Computed values

Calculations on a defect pair of an O-site vacancy and Mg-site Li in periclase (MgO) (charge 0, spin 1/2, about C4v symmetry, nucleus: Mg with 5 O at 2.03 to 2.09 Å, with the most spin) with DD-PBE0 on HSE06 geometries (remark: the isotropic part lacks core polarization) yield a ²⁵Mg Fermi contact term a$_{iso}$ of -16.1 MHz and an axial component b of the ²⁵Mg hyperfine tensor (A$_∥$ = A$_{iso}$ + 2b) of -1.77 MHz. Calculations on a defect pair of Hf-site Sc and Hf-site Mg in monoclinic HfO$_2$ (charge 0, spin 1/2, about C1 symmetry, nucleus: Mg with 7 O at 2.00 to 2.44 Å, part of the defect, 2.44 Å from the atom with the most spin) with r2SCAN on HSE06 geometries (remark: the isotropic part lacks core polarization) yield a ²⁵Mg Fermi contact term a$_{iso}$ of 0.66 MHz and an axial component b of the ²⁵Mg hyperfine tensor (A$_∥$ = A$_{iso}$ + 2b) of -0.24 MHz.